Relaxed structures from a DFT study of an ordered monolayer of the thiol C12H10S (R-SH → RS* + H*, R = biphenyl-4-yl, H* on a surface anion) on bare wurtzite ZnO(10-10)

They can include metastable forms, forms that only their symmetry keeps from distorting, and reference structures, such as a clean host or a free molecule. Many lattices were held, and may come from another functional. Learned potentials proposed many of the starting structures, and made any amorphous part.

A slab (24 C, 20 H, 24 O, 2 S and 24 Zn atoms), relaxed in rev-vdW-DF2 with the first 24 atoms held:
94
Lattice="-6.4513 5.1962 0 -3.2257 -5.1962 0 0 0 42" pbc="T T F"
O -4.84 -3.225 1
O -8.066 1.972 1
O -4.84 1.972 1
Zn -8.07 0.163 1.344
Zn -4.844 0.163 1.344
Zn -1.618 0.163 1.344
Zn -3.227 -2.618 1.815
Zn -6.453 2.578 1.815
Zn -3.227 2.578 1.815
O -6.457 -0.655 1.964
O -3.231 -0.655 1.964
O -6.457 4.541 1.964
O -3.223 -3.256 3.765
O -6.449 1.941 3.765
O -3.223 1.941 3.765
Zn -6.452 -0.017 3.878
Zn -3.227 -0.017 3.878
Zn -6.452 5.179 3.878
Zn -4.836 -2.64 4.675
Zn -8.061 2.556 4.675
Zn -4.836 2.556 4.675
O -8.065 -0.666 4.758
O -4.839 -0.666 4.758
O -1.613 -0.666 4.758
O -4.824 -3.234 6.628
Zn -8.068 -0.012 6.637
Zn -1.608 -0.018 6.644
O -4.83 1.918 6.57
O -8.102 1.964 6.59
Zn -4.833 -0.066 6.659
Zn -6.447 2.559 7.499
O -6.477 -0.699 7.556
O -3.196 -0.651 7.624
Zn -3.245 2.51 7.607
O -6.446 4.558 7.637
Zn -3.226 -2.638 7.655
O -6.479 1.885 9.321
Zn -6.386 -0.098 9.428
Zn -9.666 0.005 9.482
Zn -3.285 -0.027 9.511
O -3.277 1.957 9.516
O -3.2 -3.232 9.597
O -4.845 -0.663 10.397
O -8.067 -0.769 10.469
O -1.594 -0.706 10.48
Zn -4.917 2.316 10.549
Zn -7.977 2.456 10.516
Zn -4.886 -2.562 10.628
H -8.002 -0.416 11.385
H -1.588 -0.308 11.392
S -6.513 1.764 12.24
S -2.163 1.557 12.553
H -4.669 -0.747 12.719
H -4.364 3.426 13.289
C -6.454 2.917 13.588
C -4.742 -1.175 13.724
C -5.012 -2.544 13.896
C -5.259 3.58 13.902
H -2.064 -2.611 14.192
C -7.568 3.084 14.422
H -4.371 0.711 14.647
C -4.588 -0.344 14.832
C -8.398 -0.825 15.045
C -5.086 -3.05 15.204
H -7.432 -0.368 15.272
H -2.069 1.086 15.358
C -1.016 -1.32 15.562
C -6.268 4.526 15.916
H -1.908 -1.219 16.184
C -4.688 -0.832 16.152
H -4.831 1.912 16.235
C -4.926 -2.212 16.302
H -7.493 1.067 16.666
C -9.376 0.102 17.177
C -4.643 1.456 17.21
H -5.025 -2.653 17.295
C -4.555 0.056 17.332
C -8.266 0.933 17.425
H -1.549 -0.639 18.053
C -0.671 -0.005 18.19
H -4.552 3.375 18.188
C -4.495 2.292 18.318
C -4.337 -0.471 18.622
C -8.12 1.604 18.638
H -4.242 -1.55 18.764
H -7.234 2.223 18.803
C -3.758 -4.52 19.399
C -2.639 -3.718 19.635
C -4.282 1.751 19.587
C -4.212 0.363 19.731
H -1.309 0.571 20.161
H -4.172 2.408 20.454
H -2.523 -3.195 20.587
H -4.048 -0.08 20.718

A slab (24 C, 20 H, 24 O, 2 S and 24 Zn atoms), relaxed in rev-vdW-DF2 with the first 24 atoms held:
94
Lattice="-6.4513 5.1962 0 -3.2257 -5.1962 0 0 0 42" pbc="T T F"
O -4.84 -3.225 1
O -8.066 1.972 1
O -4.84 1.972 1
Zn -8.07 0.163 1.344
Zn -4.844 0.163 1.344
Zn -1.618 0.163 1.344
Zn -3.227 -2.618 1.815
Zn -6.453 2.578 1.815
Zn -3.227 2.578 1.815
O -6.457 -0.655 1.964
O -3.231 -0.655 1.964
O -6.457 4.541 1.964
O -3.223 -3.256 3.765
O -6.449 1.941 3.765
O -3.223 1.941 3.765
Zn -6.452 -0.017 3.878
Zn -3.227 -0.017 3.878
Zn -6.452 5.179 3.878
Zn -4.836 -2.64 4.675
Zn -8.061 2.556 4.675
Zn -4.836 2.556 4.675
O -8.065 -0.666 4.758
O -4.839 -0.666 4.758
O -1.613 -0.666 4.758
O -4.832 -3.257 6.612
Zn -8.06 -0.005 6.635
Zn -4.846 -0.044 6.645
O -4.85 1.933 6.561
O -8.066 1.975 6.615
Zn -1.617 -0.05 6.661
Zn -3.23 -2.667 7.636
O -6.463 -0.68 7.598
O -3.247 -0.678 7.602
Zn -3.253 2.519 7.564
Zn -6.425 2.575 7.574
O -6.425 4.571 7.622
Zn -6.464 -0.015 9.425
O -6.376 1.931 9.423
O -3.31 1.946 9.437
Zn -3.16 -0.029 9.474
Zn -0.049 -0.043 9.521
O -3.208 -3.238 9.586
O -4.852 -0.708 10.448
O -1.623 -0.655 10.41
Zn -4.887 -2.798 10.513
O -8.041 -0.716 10.515
Zn -7.983 2.631 10.505
Zn -4.845 2.415 10.73
H -4.874 -0.39 11.379
H -7.991 -0.278 11.399
S -6.817 1.745 12.316
S -2.878 1.837 12.374
H -0.646 -0.511 12.579
H -3.807 -1.561 13.014
C -6.971 4.239 13.571
C -5.766 -2.233 13.697
C -6.924 2.843 13.71
C -4.569 -1.502 13.8
H -3.704 -4.253 14.54
C -0.442 -0.138 14.697
H -4.389 2.472 14.707
C -6.684 -2.154 14.754
C -4.31 -0.719 14.926
H -3.368 -0.165 14.944
C -6.876 2.294 14.998
H -6.874 1.208 15.121
C -6.409 -1.385 15.876
C -5.217 -0.646 16.002
C -6.767 4.525 15.997
H -3.248 -3.126 16.092
C -6.79 3.122 16.113
H -7.149 -1.387 16.678
H -2.908 0.693 16.669
C -3.223 -3.604 17.073
H -6.713 2.641 17.089
C -3.369 -5 17.192
C -4.944 0.162 17.217
C -3.701 0.793 17.413
H -2.915 -1.715 18.062
H -6.911 -0.116 18.12
C -3.025 -2.794 18.192
C -5.92 0.33 18.222
C -6.547 4.849 18.494
C -3.442 1.556 18.551
H -6.661 3.775 18.648
H -5.692 -3.162 18.662
C -5.659 1.087 19.364
C -2.972 -3.353 19.47
C -4.419 1.707 19.536
C -3.125 -4.735 19.612
H -6.442 1.196 20.119
H -2.822 -2.715 20.344
H -4.215 2.307 20.427
H -9.546 0.004 20.605

A slab (24 C, 20 H, 24 O, 2 S and 24 Zn atoms), relaxed in rev-vdW-DF2 with the first 24 atoms held:
94
Lattice="9.677 0 0 0 5.1962 0 0 0 42" pbc="T T F"
O 1.611 1.972 1
O 4.837 1.972 1
O 8.062 1.972 1
Zn 1.607 0.163 1.344
Zn 4.833 0.163 1.344
Zn 8.059 0.163 1.344
Zn 3.224 2.578 1.815
Zn 6.45 2.578 1.815
Zn 9.676 2.578 1.815
O 3.22 4.541 1.964
O 6.446 4.541 1.964
O 9.671 4.541 1.964
O 0.003 1.941 3.765
O 3.228 1.941 3.765
O 6.454 1.941 3.765
Zn -0.001 5.179 3.878
Zn 3.225 5.179 3.878
Zn 6.45 5.179 3.878
Zn 1.616 2.556 4.675
Zn 4.841 2.556 4.675
Zn 8.067 2.556 4.675
O 1.612 4.53 4.758
O 4.838 4.53 4.758
O 8.064 4.53 4.758
O 1.581 1.941 6.571
O 4.891 1.94 6.587
O 8.054 1.956 6.632
Zn 1.611 5.163 6.642
Zn 4.861 5.153 6.655
Zn 8.05 5.166 6.652
Zn 3.234 2.535 7.487
Zn 0.003 2.537 7.601
O 0 4.532 7.618
O 3.219 4.519 7.563
O 6.467 4.541 7.646
Zn 6.449 2.544 7.672
O 3.21 1.885 9.314
Zn 3.341 5.126 9.448
O 0.041 1.95 9.521
Zn 6.341 5.159 9.544
Zn 9.676 5.175 9.45
O 6.424 1.954 9.605
O 8.063 4.452 10.427
Zn 1.692 2.421 10.514
Zn 4.712 2.574 10.53
O 1.602 4.482 10.458
O 4.821 4.493 10.47
Zn 8.057 2.445 10.619
H 8.109 4.895 11.328
H 1.667 4.833 11.375
S 3.189 1.878 12.25
S 8.788 1.34 12.471
H 6.983 3.587 13.206
H 4.634 4.317 13.152
C 2.917 3.063 13.55
C 3.794 4.118 13.822
C 8.101 1.906 13.997
C 7.291 3.044 14.104
H 1.118 2.05 14.181
C 1.805 2.873 14.382
C 3.578 4.933 14.935
H 9.088 0.327 15.103
H 4.29 0.546 15.117
C 8.476 1.231 15.172
C 6.921 3.527 15.357
H 6.344 4.451 15.408
C 1.586 3.707 15.47
C 2.484 4.744 15.801
H 0.705 3.509 16.086
C 8.09 1.713 16.419
C 7.332 2.894 16.544
H 3.853 1.825 16.577
C 2.305 0.361 17.03
H 5.266 4.567 17.232
H 8.391 1.156 17.309
C 3.104 1.49 17.299
C 7.037 3.484 17.868
H 0.711 4.325 17.854
C 1.344 0.006 17.999
C 5.951 4.36 18.059
C 2.956 2.219 18.479
H 3.594 3.088 18.656
H 8.734 2.563 18.857
C 7.871 3.222 18.972
C 1.19 0.739 19.176
C 5.715 4.959 19.296
H 4.867 0.443 19.41
C 1.998 1.85 19.425
H 0.431 0.428 19.901
C 7.631 3.815 20.212
H 1.883 2.428 20.346
C 6.555 4.69 20.38
H 8.297 3.596 21.051
H 6.372 5.164 21.347

A slab (12 C, 10 H, 16 O, 1 S and 16 Zn atoms), relaxed in rev-vdW-DF2 with the first 16 atoms held:
55
Lattice="-3.2257 5.1962 0 -3.2257 -5.1962 0 0 0 42" pbc="T T F"
O -4.84 1.972 1
O -1.615 1.972 1
Zn -4.844 0.163 1.344
Zn -1.618 0.163 1.344
Zn -3.227 -2.618 1.815
Zn -3.227 2.578 1.815
O -3.231 -0.655 1.964
O -3.231 4.541 1.964
O -3.223 -3.255 3.765
O -3.223 1.941 3.765
Zn -3.227 -0.017 3.878
Zn -3.227 5.179 3.878
Zn -4.836 2.556 4.675
Zn -1.61 2.556 4.675
O -4.839 -0.666 4.758
O -1.613 -0.666 4.758
Zn -1.621 -0.023 6.644
O -4.86 1.938 6.597
O -1.587 1.957 6.593
Zn -4.825 -0.046 6.656
Zn -3.226 2.589 7.501
O -3.207 -0.705 7.587
O -3.238 4.581 7.624
Zn -3.224 -2.689 7.652
O -3.193 1.909 9.327
Zn -3.275 -0.061 9.452
Zn -6.381 -0.033 9.525
O -3.239 -3.232 9.64
O -4.809 -0.631 10.44
O -1.616 -0.729 10.454
Zn -4.742 2.374 10.503
Zn -1.718 2.649 10.495
H -1.619 -0.422 11.387
S -3.243 2.057 12.317
H -4.665 -0.916 13.038
C -3.457 3.532 13.289
C -5.624 -0.782 13.544
H -2.318 -2.096 13.706
C -1.479 -1.418 13.892
C -5.799 0.283 14.423
H -4.956 0.956 14.597
C -1.643 -0.348 14.769
C -0.575 0.515 15.072
H -2.61 -0.218 15.262
H -2.817 1.977 15.605
C -3.955 -3.584 16.052
C -1.965 2.262 16.227
C -2.868 -3.163 16.841
H -5.13 1.524 16.751
C -2.106 3.303 17.143
H -3.07 3.809 17.24
C -3.009 -2.12 17.757
C -4.24 -1.477 17.91
H -2.152 -1.812 18.361
H -4.348 -0.657 18.624

A slab (12 C, 10 H, 16 O, 1 S and 16 Zn atoms), relaxed in rev-vdW-DF2 with the first 16 atoms held:
55
Lattice="6.4513 0 0 0 5.1962 0 0 0 42" pbc="T T F"
O 1.611 1.972 1
O 4.837 1.972 1
Zn 1.607 0.163 1.344
Zn 4.833 0.163 1.344
Zn 3.224 2.578 1.815
Zn 6.45 2.578 1.815
O 3.22 4.541 1.964
O 6.446 4.541 1.964
O 0.003 1.941 3.765
O 3.228 1.941 3.765
Zn 3.225 5.179 3.878
Zn 6.45 5.179 3.878
Zn 1.616 2.556 4.675
Zn 4.841 2.556 4.675
O 1.612 4.53 4.758
O 4.838 4.53 4.758
O 1.619 1.949 6.605
O 4.842 1.944 6.592
Zn 1.616 5.159 6.651
Zn 4.838 5.158 6.653
Zn 6.445 2.549 7.569
Zn 3.243 2.554 7.572
O 3.23 4.542 7.616
O 6.449 4.537 7.607
O 3.255 1.939 9.482
O 6.444 1.931 9.476
Zn 0.073 5.147 9.501
Zn 3.153 5.158 9.514
Zn 1.62 2.666 10.249
O 4.836 4.453 10.396
O 1.609 4.54 10.486
Zn 4.85 2.454 10.582
H 4.866 4.925 11.29
H 2.822 3.431 12.472
S 5.047 1.4 12.567
C 2.577 2.61 13.157
C 3.465 1.535 13.337
H 0.795 3.598 13.779
C 1.43 2.726 13.946
C 3.133 0.563 14.29
H 3.792 4.901 14.426
H 5.609 3.715 14.886
C 1.123 1.789 14.954
C 1.996 0.693 15.076
C 5.482 2.994 15.698
H 1.794 5.103 15.806
C 6.407 1.945 15.858
H 3.697 3.966 16.407
C 4.391 3.136 16.552
C 6.185 1.053 16.928
H 0.419 0.224 17.109
C 4.181 2.234 17.596
C 5.09 1.191 17.779
H 3.317 2.343 18.256
H 4.948 0.47 18.588

A slab (12 C, 10 H, 16 O, 1 S and 16 Zn atoms), relaxed in rev-vdW-DF2 with the first 16 atoms held:
55
Lattice="6.4513 0 0 0 5.1962 0 0 0 42" pbc="T T F"
O 1.611 1.972 1
O 4.837 1.972 1
Zn 1.607 0.163 1.344
Zn 4.833 0.163 1.344
Zn 3.224 2.578 1.815
Zn 6.45 2.578 1.815
O 3.22 4.541 1.964
O 6.446 4.541 1.964
O 0.003 1.941 3.765
O 3.228 1.941 3.765
Zn 3.225 5.179 3.878
Zn 6.45 5.179 3.878
Zn 1.616 2.556 4.675
Zn 4.841 2.556 4.675
O 1.612 4.53 4.758
O 4.838 4.53 4.758
O 1.671 1.948 6.596
O 4.79 1.94 6.591
Zn 1.639 5.163 6.657
Zn 4.809 5.153 6.652
Zn 0.002 2.542 7.467
O 0.003 4.523 7.546
Zn 3.236 2.544 7.675
O 3.218 4.541 7.674
O 6.445 1.891 9.306
Zn 6.333 5.122 9.425
O 3.258 1.956 9.639
Zn 3.332 5.151 9.575
Zn 1.536 2.42 10.444
O 1.59 4.488 10.408
Zn 4.988 2.596 10.524
O 4.869 4.511 10.502
H 1.5 4.782 11.344
S 0.162 1.911 12.296
H 2.7 3.246 12.847
C 0.598 3.236 13.392
C 1.923 3.696 13.476
H 5.061 3.469 14.204
C 6.1 3.806 14.253
C 2.281 4.685 14.387
H 3.329 4.99 14.422
C 0.017 4.795 15.162
C 1.343 0.065 15.262
H 3.651 1.553 15.311
H 5.691 0.027 15.8
C 2.985 1.758 16.153
C 1.747 1.093 16.251
H 4.342 3.212 16.978
C 3.375 2.713 17.09
C 0.915 1.436 17.335
H 6.408 0.931 17.471
C 2.529 3.05 18.149
C 1.296 2.404 18.263
H 2.824 3.815 18.871
H 0.622 2.652 19.087

A slab (24 C, 20 H, 40 O, 2 S and 40 Zn atoms), relaxed in rev-vdW-DF2 with the first 40 atoms held:
126
Lattice="-12.9026 5.1962 0 -3.2257 -5.1962 0 0 0 42" pbc="T T F"
O -8.066 -3.225 1
O -4.84 -3.225 1
O -14.517 1.971 1
O -11.291 1.972 1
O -8.066 1.972 1
Zn -14.521 0.163 1.344
Zn -11.295 0.163 1.344
Zn -8.07 0.163 1.344
Zn -4.844 0.163 1.344
Zn -1.618 0.163 1.344
Zn -6.453 -2.618 1.815
Zn -3.227 -2.618 1.815
Zn -12.904 2.578 1.815
Zn -9.678 2.578 1.815
Zn -6.453 2.578 1.815
O -12.908 -0.656 1.964
O -9.682 -0.656 1.964
O -6.457 -0.656 1.964
O -3.231 -0.656 1.964
O -12.908 4.541 1.964
O -6.449 -3.256 3.765
O -3.223 -3.256 3.765
O -12.9 1.941 3.765
O -9.674 1.941 3.765
O -6.449 1.941 3.765
Zn -12.903 -0.017 3.878
Zn -9.678 -0.017 3.878
Zn -6.452 -0.017 3.878
Zn -3.227 -0.017 3.878
Zn -12.903 5.179 3.878
Zn -8.061 -2.64 4.675
Zn -4.836 -2.64 4.675
Zn -14.513 2.556 4.675
Zn -11.287 2.556 4.675
Zn -8.061 2.556 4.675
O -11.29 -0.666 4.758
O -8.065 -0.666 4.758
O -4.839 -0.666 4.758
O -1.613 -0.666 4.758
O -11.29 4.53 4.758
O -4.846 -3.238 6.633
Zn -14.524 -0.018 6.642
Zn -11.277 -0.019 6.635
Zn -8.033 -0.021 6.643
O -4.822 1.911 6.572
O -14.517 1.969 6.616
O -11.273 1.963 6.61
O -8.07 1.953 6.573
Zn -4.84 -0.074 6.669
Zn -1.643 -0.034 6.657
O -12.901 -0.662 7.546
Zn -6.439 2.588 7.483
Zn -6.489 -2.698 7.623
Zn -3.224 -2.626 7.599
O -6.462 -0.711 7.612
O -9.652 -0.624 7.586
Zn -9.653 2.548 7.602
Zn -12.886 2.574 7.576
O -12.911 4.56 7.587
O -3.231 -0.637 7.672
O -6.448 1.941 9.314
Zn -12.812 -0.053 9.415
O -3.25 -3.257 9.543
Zn -0.128 -0.05 9.475
Zn -9.721 -0.026 9.476
Zn -6.364 -0.009 9.461
O -12.867 1.942 9.475
O -9.575 1.958 9.524
O -6.535 -3.244 9.594
Zn -3.225 -0.068 9.644
O -11.292 4.508 10.232
Zn -4.884 -2.482 10.294
O -8.041 -0.678 10.438
O -11.285 -0.602 10.42
Zn -14.484 2.603 10.401
Zn -8.191 -2.733 10.54
O -1.61 -0.692 10.502
O -4.873 -0.615 10.528
Zn -11.229 2.368 10.505
Zn -7.954 2.671 10.462
H -14.492 -0.629 11.217
H -8.077 -0.317 11.352
H -13.125 0.746 12.033
H -4.66 -4.259 12.067
S -6.509 2.078 12.301
H -15.585 0.562 12.398
C -13.674 1.555 12.526
H -3.784 0.53 12.574
C -15.051 1.443 12.764
S -11.204 2.77 12.765
C -5.087 -3.752 12.944
C -12.927 2.626 13.069
H -7.711 -1.152 13.194
C -3.197 1.166 13.248
C -9.814 -1.683 13.352
C -2.838 -2.818 13.56
C -8.681 -0.907 13.639
C -4.281 -2.993 13.819
H -8.695 3.237 13.78
C -13.61 3.538 13.895
C -11.025 -1.366 13.983
C -2.073 -1.785 14.133
H -13.056 4.366 14.346
C -6.987 -3.547 14.43
C -8.762 0.152 14.543
H -7.869 0.758 14.716
H -4.803 1.424 14.671
H -2.56 -1.033 14.757
C -11.095 -0.311 14.888
C -4.879 -2.488 14.99
C -9.965 0.469 15.195
C -6.211 -2.766 15.291
H -12.048 -0.115 15.385
H -4.281 -1.911 15.699
H -12.114 2.057 15.719
C -10.041 1.6 16.145
H -6.648 -2.375 16.214
C -11.232 2.333 16.3
H -7.988 1.436 16.815
C -8.92 1.999 16.896
C -11.293 3.434 17.153
H -12.226 3.995 17.244
C -8.981 3.099 17.751
C -10.166 3.827 17.88
H -11.32 -1.802 18.317
H -13.435 -0.501 18.542

A slab (24 C, 20 H, 40 O, 2 S and 40 Zn atoms), relaxed in rev-vdW-DF2 with the first 40 atoms held:
126
Lattice="3.2257 10.3924 0 -6.4513 5.1962 0 0 0 42" pbc="T T F"
O -1.615 1.972 1
O -4.84 7.168 1
O -1.615 7.168 1
O 1.611 7.168 1
O -1.615 12.364 1
Zn -4.844 5.359 1.344
Zn -1.618 5.359 1.344
Zn 1.607 5.359 1.344
Zn -1.618 10.555 1.344
Zn 1.607 10.555 1.344
Zn -0.001 2.578 1.815
Zn -3.227 7.774 1.815
Zn -0.001 7.774 1.815
Zn -3.227 12.97 1.815
Zn -0.001 12.97 1.815
O -3.231 4.541 1.964
O -0.005 4.541 1.964
O -3.231 9.737 1.964
O -0.005 9.737 1.964
O -3.231 14.933 1.964
O 0.003 1.941 3.765
O -3.223 7.137 3.765
O 0.003 7.137 3.765
O -3.223 12.333 3.765
O 0.003 12.333 3.765
Zn -3.227 5.179 3.878
Zn -0.001 5.179 3.878
Zn -3.227 10.376 3.878
Zn -0.001 10.376 3.878
Zn -3.227 15.572 3.878
Zn -1.61 2.556 4.675
Zn -4.836 7.752 4.675
Zn -1.61 7.752 4.675
Zn 1.616 7.752 4.675
Zn -1.61 12.948 4.675
O -4.839 4.53 4.758
O -1.613 4.53 4.758
O -4.839 9.726 4.758
O -1.613 9.726 4.758
O 1.612 9.726 4.758
O -1.643 1.958 6.603
O -4.857 7.133 6.587
O -1.625 7.144 6.597
O 1.626 7.135 6.581
Zn 1.589 10.372 6.647
O -1.603 12.342 6.609
Zn -4.826 5.145 6.658
Zn -1.624 5.153 6.658
Zn -4.827 10.35 6.655
Zn -1.614 10.359 6.654
Zn 0.017 7.753 7.522
Zn -0.019 2.557 7.559
O -3.224 4.55 7.631
O 0.01 4.541 7.588
Zn -3.258 7.721 7.562
O -3.223 9.714 7.617
O -0.006 9.739 7.631
Zn -3.227 12.949 7.569
Zn -0.003 12.957 7.631
O -3.245 14.93 7.565
O -0.031 1.973 9.45
Zn -6.403 5.192 9.431
O -0.004 7.079 9.406
Zn -0.118 5.091 9.489
O -3.262 7.118 9.495
Zn -3.138 10.36 9.498
Zn -0.071 10.386 9.531
O -3.245 12.325 9.466
Zn -3.201 5.094 9.599
O -0.038 12.351 9.556
Zn -1.602 7.878 10.114
O 1.616 9.607 10.331
O -4.877 4.6 10.433
Zn -4.886 7.676 10.449
O -4.829 9.667 10.401
Zn -1.678 13.105 10.366
O -1.612 4.51 10.507
Zn 1.564 7.609 10.501
O -1.612 9.717 10.505
Zn -1.623 2.591 10.584
H 1.76 10.041 11.226
H -4.787 10.113 11.299
H -4.883 5.995 11.948
H -2.03 11.603 12.203
S -1.342 1.301 12.48
S 1.46 6.655 12.553
C -5.007 6.911 12.565
H -2.882 7.273 12.742
C -2.26 12.489 12.818
H -1.657 9.232 12.932
C 0.156 2.004 13.088
H -2.418 4.733 13.113
C -3.873 7.553 13.111
H -0.188 13.009 13.108
C -3.594 12.719 13.219
C -1.221 13.244 13.378
C -1.67 9.434 14.008
H 0.278 10.348 13.974
H -0.625 6.113 14.112
C 0.059 2.887 14.17
C -2.485 5.02 14.17
C -3.979 8.47 14.167
C 2.612 8.486 14.207
C -4.696 3.844 14.34
H 1.586 8.651 14.538
H -0.921 3.102 14.595
C -0.577 10.071 14.592
C -1.473 5.804 14.729
C -5.265 8.708 14.684
C -2.8 14.43 14.749
C -2.805 9.126 14.772
C -3.6 4.636 14.933
H 1.057 4.232 15.496
H -3.033 15.202 15.488
C -0.587 10.405 15.947
C -1.547 6.208 16.062
C -2.803 9.461 16.139
C -3.659 5.047 16.279
H 0.269 10.919 16.393
H -0.761 6.837 16.488
C -1.708 10.093 16.722
C -2.643 5.821 16.838
H -3.658 9.191 16.763
H -4.503 4.737 16.899
H -1.727 10.338 17.787
H -2.708 6.125 17.885

A slab (24 C, 20 H, 40 O, 2 S and 40 Zn atoms), relaxed in rev-vdW-DF2 with the first 40 atoms held:
126
Lattice="-12.9026 5.1962 0 -3.2257 -5.1962 0 0 0 42" pbc="T T F"
O -8.066 -3.225 1
O -4.84 -3.225 1
O -14.517 1.971 1
O -11.291 1.972 1
O -8.066 1.972 1
Zn -14.521 0.163 1.344
Zn -11.295 0.163 1.344
Zn -8.07 0.163 1.344
Zn -4.844 0.163 1.344
Zn -1.618 0.163 1.344
Zn -6.453 -2.618 1.815
Zn -3.227 -2.618 1.815
Zn -12.904 2.578 1.815
Zn -9.678 2.578 1.815
Zn -6.453 2.578 1.815
O -12.908 -0.656 1.964
O -9.682 -0.656 1.964
O -6.457 -0.656 1.964
O -3.231 -0.656 1.964
O -12.908 4.541 1.964
O -6.449 -3.256 3.765
O -3.223 -3.256 3.765
O -12.9 1.941 3.765
O -9.674 1.941 3.765
O -6.449 1.941 3.765
Zn -12.903 -0.017 3.878
Zn -9.678 -0.017 3.878
Zn -6.452 -0.017 3.878
Zn -3.227 -0.017 3.878
Zn -12.903 5.179 3.878
Zn -8.061 -2.64 4.675
Zn -4.836 -2.64 4.675
Zn -14.513 2.556 4.675
Zn -11.287 2.556 4.675
Zn -8.061 2.556 4.675
O -11.29 -0.666 4.758
O -8.065 -0.666 4.758
O -4.839 -0.666 4.758
O -1.613 -0.666 4.758
O -11.29 4.53 4.758
O -4.825 -3.253 6.598
Zn -14.499 -0.024 6.635
Zn -11.284 -0.03 6.637
O -8.092 1.935 6.582
O -14.491 1.956 6.604
O -11.274 1.953 6.6
O -4.862 1.952 6.595
Zn -8.063 -0.055 6.667
Zn -4.854 -0.036 6.672
Zn -1.614 -0.04 6.657
Zn -6.46 -2.63 7.524
Zn -3.213 -2.615 7.541
O -12.898 -0.663 7.612
O -9.704 -0.655 7.616
O -6.458 -0.656 7.625
O -3.222 -0.647 7.598
Zn -9.664 2.532 7.612
Zn -6.496 2.541 7.564
Zn -12.873 2.57 7.565
O -12.87 4.552 7.599
O -6.464 -3.287 9.436
Zn -12.862 -0.021 9.443
O -6.542 1.921 9.446
O -3.192 -3.24 9.481
Zn -9.603 -0.017 9.5
Zn -0.064 -0.006 9.468
O -12.862 1.948 9.48
O -9.66 1.977 9.521
Zn -6.466 -0.064 9.617
Zn -3.241 -0.071 9.562
Zn -8.12 -2.581 10.155
Zn -4.871 -2.531 10.216
Zn -1.583 -2.492 10.292
O -8.098 -0.729 10.42
O -4.834 -0.663 10.449
O -1.592 -0.596 10.413
O -11.27 4.533 10.444
O -11.302 -0.731 10.474
Zn -11.252 2.469 10.564
Zn -8.046 2.411 10.702
H -11.289 -0.231 11.342
H -14.483 -0.329 11.372
H -13.436 3.633 12.343
H -4.861 -1.686 12.565
H -2.928 -1.591 12.612
S -7.814 1.236 12.615
C -13.908 2.689 12.626
S -11.363 1.595 12.662
C -2.392 -2.52 12.818
H -7.277 -1.695 12.822
H -10.162 -1.105 12.863
C -13.112 1.557 12.895
C -5.317 -2.572 13.019
C -6.708 -2.563 13.177
C -3.061 -3.655 13.312
C -13.77 0.418 13.4
C -4.529 -3.64 13.505
H -13.19 -0.478 13.647
C -15.153 0.422 13.609
C -10.407 -1.517 13.845
C -4.122 1.572 13.821
H -5.206 1.572 13.943
C -7.571 2.339 13.974
H -12.374 4.708 14.014
C -1.967 0.522 14.189
C -3.352 0.527 14.338
H -1.398 -0.301 14.626
H -9.988 0.341 14.808
H -3.841 -0.291 14.875
C -10.277 -0.699 14.962
C -7.731 1.827 15.278
H -7.99 0.774 15.414
C -10.483 -1.189 16.261
H -11.112 1.449 16.399
C -7.574 2.643 16.394
C -10.707 1.064 17.338
C -10.351 -0.294 17.43
H -7.748 2.216 17.385
H -10.837 2.973 18.33
C -10.559 1.921 18.427
H -9.545 -1.81 18.748
C -9.849 -0.764 18.657
C -10.051 1.441 19.636
C -9.7 0.094 19.746
H -9.928 2.114 20.487
H -9.295 -0.291 20.684
